First-principles data

SiMoN2H4 (#38), atomically thin sheet, layer number N = 1 | PET-OMAD-S (machine-learned potential) (remark: doubtful: it includes the strain energy of another functional's geometry) | E_f 0.05 eV atom⁻¹
indium monophosphide | PBE+D4 | longitudinal acoustic velocity (polycrystalline average) 4.756 km/s | transverse sound velocity vt of the polycrystalline aggregate 2.568 km/s | elastic-constant Debye temperature TD 289.8 K; vs measured: longitudinal speed of sound = 5.13 km/s (zincblende, 300 K), transverse speed of sound = 3.1 km/s, Debye temperature = 420 K (zincblende, 273 K, calorimetric)
PdPtSi2 (010) (#11), 7.2 Å thick | PBE | density of electronic states g(E) within roughly 0.2 eV on either side of the Fermi level 0.366 states/eV per atom
Ti2TaBa3O9 (#164), nitrogen on the oxygen site (next to 2 Ti), site fraction 1/18 | PBE | lattice parameter a 5.746 Å | unit-cell parameter c 7.052 Å | ⟨d⟩ from the doped site to its 2 NNs 1.901 Å | per-atom volume change ΔV/V0 0.620 %
NaInSe2 (R-3m), neutral Na-on-In antisite, 28-atom cell | PBEsol | average nearest-neighbor outward relaxation at the defect site 0.182 Å | displacement d_max of the most displaced host atom 0.184 Å
SnPbTe2 (110) (#123), 9.5 Å thick | r2SCAN | VBM depth below vacuum 4.21 eV
Ga3Te2Se (#8), atomically thin sheet, layer number N = 1 | PBE0@PBE (remark: doubtful) | electron affinity χ 2.87 eV
BN (P-6m2), sheet, 4 layers | rVV10 (remark: doubtful) | VBM depth below vacuum 5.91 eV
NiMnCl2Br2 (#12), atomically thin sheet, layer number N = 1 | rVV10 | largest single-site spin moment (m_max) 4.320 Bohr magnetons
MoTiCN (#156) | HSE06 | net magnetization 0.25 μB/atom
Cd4Se3S (#215) | PBEsol | lattice parameter a 6.008 Å | density 5.502 g/cm³ | avg. NN distance rNN 2.570 Å | average distance d_avg from Se to the 4 nearest atoms 2.624 Å
ZnMg3TeSe3 (#74) | r2SCAN (remark: doubtful) | mh* (harmonic average over directions) 0.572 mₑ